TASK on r2SCAN geometries run on c-Ge (Fd-3m) at a substitutional Bi doping level of 2.0×10²⁰ cm⁻³ (atomic fraction 0.463%), periodic charge-neutral doping, pristine r2SCAN lattice constants, SOC not included, using the L-valley conduction band edge (remark: the same calculation in HSE06 missed its lab check; the sampled k-points may miss some valleys) finished: Fermi level above the valence band edge = 0.948 eV, rise of the absorption edge = 0.263 eV, optical effective mass of the electrons = 0.147 m_e, unscreened plasma energy = 1.38 eV